reaction Ru(acac)3* + H* → Ru(acac)2* + Hacac* on Ru(10-15), Hacac: acetylacetone (enol), acac: acetylacetonate | r2SCAN+rVV10//rev-vdW-DF2 (remark: this method puts whole depositions too far uphill) | ΔE_rxn (species adsorbed separately): -1.00 eV
amorphous SiO2 surface bearing 4.1 OH groups per nm², reaction O-H* + HfCp(NMe2)3 → O-Hf(C5H5)(NMe2)2* + HNMe2 (HfCp(NMe2)3 = (cyclopentadienyl)tris(dimethylamido)hafnium) at a full inhibitor layer of benzotriazole (bound by benzotriazole + OH* → C6H4N3* + H2O; 2.1 per nm²), less one molecule per cell,, cell footprint 1.45 nm² | ωB97M-V//r2SCAN+rVV10 (remark: not checked against measurements; one patch of a glass that a learned potential made; the reference layer relaxed to a lower form; the slab has a lower form) | reaction energy before product desorption, relative to the separated reactants: -1.90 eV | energy of the separated products relative to the separated reactants: -1.56 eV
conversion of adsorbed CH2C(O)CHC(C)O and adsorbed oxygen into adsorbed CHC(O)CHC(C)O and adsorbed OH on Mo(111) | r2SCAN+rVV10//rev-vdW-DF2 (remark: not checked against measurements) | ΔE_rxn (species adsorbed separately): 0.73 eV
the reaction C2H2* → CHC* + H* on Rh(111) | optB88-vdW//rev-vdW-DF2 (remark: not checked against measurements) | ΔE_rxn (species adsorbed separately): 0.40 eV